DFT results

Crystal; Space group; Case; Theory; Remark; Surface energy [J m-2]
Al₅C₃N; P6₃mc, no. 186; (101̄0) surface plane; r2SCAN; -; 1.63
Pd₃Cu₂; P4/mmm, no. 123; (105) surface plane; r2SCAN; -; 1.54
Mg₈ZnN₆; C222, no. 21; (041) surface plane; r2SCAN; may be polar; 0.90
Rh₃Sn₄; Pnma, no. 62; (100) surface plane; r2SCAN; -; 0.81
Fe₂VAl; Fm3̄m, no. 225; (100) surface plane, spin-paired calculation; PBEsol; -; 3.70
Hf₅Sn₂; P3̄m1, no. 164; (011̄7) surface plane; r2SCAN; -; 1.65
HfNb₃C₄; Cmmm, no. 65; (021) surface plane; r2SCAN; -; 1.66
Nb3B3C; Cmcm; (111) surface; r2SCAN; -; 2.37
Mo6Fe3NiN2; P21; (100) surface; r2SCAN; -; 2.90
Sr₃GaAlP₄; C2, no. 5; (001) surface plane; r²SCAN+rVV10; -; 0.80
Hg₂₇SeS₂₆; F4̄3m, no. 216; (311) surface plane; r2SCAN; -; 0.42
Ba8La15CrO32; R-3m; (11-20) surface; r2SCAN; may be polar; 0.90
Ca₂Fe₂N₃; C2/m, no. 12; (001) surface plane; r2SCAN; -; 1.06
Pt₇Ge; Fm3̄m, no. 225; (211) surface plane; r2SCAN; -; 1.64
pentatungsten trisilicide; I4/mcm, no. 140; (101) surface plane; LDA; -; 2.56
ScHf5N5; C2/m; (010) surface; LDA; -; 1.90
Ta2V3Os; P63/mmc; (20-23) surface; r2SCAN; -; 3.40
BaZnAs₂O₇; P2₁/c, no. 14; (100) surface plane; r2SCAN; -; 0.66
SrMg₅; P6/mmm, no. 191; (202̄1) surface plane; r2SCAN; -; 0.72
InGa2N3; Cmc21; (010) surface; r2SCAN; -; 1.68
Zr₅InBi₃; P6₃/mcm, no. 193; (112̄2) surface plane; r2SCAN; -; 1.09
ScNbNi₂Sn₂; I4̄2d, no. 122; (001) surface plane, spin-paired calculation; r2SCAN; may be polar; 2.00
selenium hexafluoride; R3̄, no. 148; (022̄1) surface plane; r²SCAN+rVV10; -; 0.12
magnesium metastannate; Cmcm, no. 63; (021) surface plane; r2SCAN; -; 1.27